## orthorhombic UAgRbS3 (space group Cmcm)
DFT (r2SCAN) results
net moment: 0.33 μB/atom

## orthorhombic ScCuBaSe3 (space group Cmcm)
DD-r2SCANH with spin-orbit coupling results
calculated band gap: 1.58 eV